Compound	Space group	System	Functional	Remark	Result
Al$_3$V$_2$As$_3$ (aluminum vanadium arsenide)	R32, rhombohedral	point defect Mg$_{\mathrm{Al}}$, 16.7% Mg	PBE	-	N(E) within ~0.4 eV of E$_F$ 0.588 states/eV per atom; spin polarization P close to the Fermi level -4.47 %; net magnetic moment of the simulation cell (spin only) 5.198 μ_B; largest single-site spin moment (m$_{max}$) 1.250 μ_B
PtPd$_3$Ge$_2$Si$_2$	Pm, monoclinic	-	PBE	-	N(E) within ~0.4 eV of E$_F$ 0.269 states/eV per atom
Hf$_5$Si$_3$ (hafnium silicide)	P6$_3$/mcm, hexagonal	neutral point defect v$_{\mathrm{Hf}}$ (15-fold site), 32-atom cell	PBE	-	N(E) within ~0.4 eV of E$_F$ 0.518 states/eV per atom
Ta$_2$NbCN$_2$	Amm2, orthorhombic	point defect Zr$_{\mathrm{Ta}}$, 25% Zr	revPBE	-	N(E) within ~0.4 eV of E$_F$ 0.335 states/eV per atom
intermetallic Au$_3$In	Pmmn, orthorhombic	neutral point defect v$_{\mathrm{In}}$, 32-atom cell	r2SCAN	-	N(E) within ~0.4 eV of E$_F$ 0.306 states/eV per atom
Ru	Fm$\bar{3}$m, cubic	neutral point defect H$_{\mathrm{i}}$, 27-atom cell	PBE	-	N(E) within ~0.4 eV of E$_F$ 0.996 states/eV per atom
Pt2AgZn	P4/mmm	Al substituting for Ag, 1 in 8	PBE	-	N(E) within ~0.4 eV of E$_F$ 0.330 states/eV per atom
HfNbC2	P4/mmm	neutral Hf-on-Nb antisite, 32-atom cell	PBEsol	-	N(E) within ~0.4 eV of E$_F$ 0.266 states/eV per atom
Ni$_2$B (nickel boride)	I4/mcm, tetragonal	point defect N$_{\mathrm{B}}$, 1 in 8	WC	-	N(E) within ~0.4 eV of E$_F$ 0.678 states/eV per atom
HfMoN2	P-6m2	neutral N vacancy, 36-atom cell	revPBE	-	N(E) within ~0.4 eV of E$_F$ 0.476 states/eV per atom
NbMoS$_4$ (niobium molybdenum sulfide)	P$\bar{3}$m1, trigonal	point defect As$_{\mathrm{S}}$ (site 2 of 4), 12.5% As	LDA	-	N(E) within ~0.4 eV of E$_F$ 0.370 states/eV per atom
In$_2$SbBi	-	atomically thin sheet	LDA	doubtful	N(E) within ~0.4 eV of E$_F$ 0.279 states/eV per atom